Simulation summary

O vacancy near the amorphous ZrO2/amorphous Al2O3 interface, 0.9 Å from interface 1 in a-Al2O3, coordinated by 2 Al and 1 Zr by DFT-HSE06 (remark: one site in one model; a metastable level; includes a wider rearrangement of the stack; not converged with the cell's size; a lower structure may be missing; this method missed its lab check; includes rebonding) -> vertical level above valence band of amorphous ZrO2 (charge +1 to +2) 1.53 eV, relaxation energy after the vertical transition (charge +1 to +2) 3.02 eV, mass-weighted displacement ΔQ between the charge states (+2/+1) 11.5 amu^½ Å